Computed values

With PBE+D3(BJ), we obtain for molybdenum tribromide (P63/mcm) (ε_biax = +0.8% in the (10-10) plane) an electronic density of states near the Fermi level (within about 0.2 eV) of 0.139 states/eV per atom, an electron spin polarization in an energy window around E_F of 27.79 %, a largest atomic spin magnetic moment of 1.765 μB, an energy relative to the unstrained structure of 0.518 meV per atom and a mean in-plane stress (negative in compression) of 0.464 GPa. Measurements on unstrained Ni3Fe (Pm-3m) find an ordered moment of 3 μB (for Fe, ordered alloy, approximate value, neutron scattering). With LDA, we obtain for Ni3Fe (R-3m) (+1% (11-20) biaxial strain, out-of-plane dimension fixed) an electronic density of states near the Fermi level (within about 0.2 eV) of 1.196 states/eV per atom, a mean magnitude of the group velocity on the Fermi surface of 2.728 10⁵ m/s, an electron spin polarization in an energy window around E_F of -71.65 % and a largest atomic spin magnetic moment of 2.621 μB.